First-principles data

CHGNet 0.3.0 (machine-learned potential) predicts that As2AuK5 (space group P6_3/mmc) (-0.8% biaxial strain in the (10-10) plane) has an energy relative to the unstrained cell of 0.304 meV/atom and a mean in-plane stress, positive in tension of -0.183 GPa.
DFT (PBE) gives Fe2PdPt (space group P4/mmm) (-3% biaxial strain in the (100) plane) a density of states within about 0.2 eV of the Fermi level of 0.627 states/eV per atom, a mean Fermi velocity of 4.168 10⁵ m/s, a spin polarisation near the Fermi level of -49.19 % and a largest spin moment on one atom of 2.893 μB.